Computed values

| crystal | space group | theory | remark | volume [Å³/atom] |
|---|---|---|---|---|
| TeS2 | C2 | rev-vdW-DF2 | doubtful: it relaxed to a cell whose proportions differ from the given one's by over 8% | 25.6 |
| Y3CuO6 | P-1 | r²SCAN | - | 12.9 |